Computed values

reaction RhCp(CO)2* → RhCp(CO)* + CO* on Rh(111) precovered with 1.9 (Cp) per nm², A = 1.57 nm² | rev-vdW-DF2 | Rh-C distance in the transition state (breaking bond): 2.58 Å | magnitude of the transition state's imaginary frequency (rigid slab): 114 cm-1 | net Bader charge on the adsorbate in the transition state: -0.31 e | zero-point correction to the forward barrier: -0.01 eV
the reaction Rh(CH3)Cl2* → RhCl2* + CH3* on Al/Rh-terminated RhAl(110) | rev-vdW-DF2 | Rh-C distance in the transition state (breaking bond): 2.28 Å | magnitude of the transition state's imaginary frequency (rigid slab): 143 cm-1 | net Bader charge on the adsorbate in the transition state: -1.58 e | zero-point correction to the forward barrier: -0.06 eV